{"formula": "HfZrCTe", "sg": "P-6m2", "xc": "MS-B86bl", "density of states within about 0.2 eV of the Fermi energy [states/eV per atom]": 0.220}
{"formula": "InSn2", "sg": "Pnnm", "case": "on the lattice of AuSn2", "xc": "rev-vdW-DF2", "remark": "doubtful", "density of states within about 0.2 eV of the Fermi energy [states/eV per atom]": 0.574}
{"formula": "Al3Ni2Y", "sg": "P6/mmm, no. 191", "case": "on the lattice of YPd2Al3", "xc": "TPSS", "density of states within about 0.2 eV of the Fermi energy [states/eV per atom]": 0.542, "maximum atom-resolved spin moment [μ_B]": 0.000}
{"formula": "PbTa2", "sg": "I4/mmm, no. 139", "xc": "LDA+SOC", "density of states within about 0.2 eV of the Fermi energy [states/eV per atom]": 0.442, "average band velocity magnitude at E_F [10⁵ m/s]": 4.517}
{"formula": "RhPtMo6", "sg": "Pm-3, no. 200", "xc": "DFT-LDA", "density of states within about 0.2 eV of the Fermi energy [states/eV per atom]": 1.179}
{"formula": "GeSb2Se2Te2", "sg": "R-3m, no. 166", "case": "+1% biaxial strain in the (10-10) plane", "xc": "DFT (PBEsol)", "density of states within about 0.2 eV of the Fermi energy [states/eV per atom]": 0.128, "strain energy [meV atom⁻¹]": 1.586, "mean in-plane stress (negative in compression) [GPa]": 0.919}
{"formula": "Cu2SnS3", "sg": "Imm2", "xc": "r²SCAN+SOC", "density of states within about 0.2 eV of the Fermi energy [states/eV per atom]": 0.043}
{"formula": "ZrWSiGe", "sg": "Pmm2, no. 25", "xc": "v2-sregTM", "density of states within about 0.2 eV of the Fermi energy [states/eV per atom]": 0.418}